Simulation summary

RPBE gives interstitial O at the Σ7 (321)[-111] symmetric tilt grain boundary in CsCl-type RuAl (with 1.0 solute atoms per square nanometre) (remark: not checked against measurements) a segregation energy relative to the equivalent site in bulk RuAl (negative if bound), most stable site of -1.04 eV.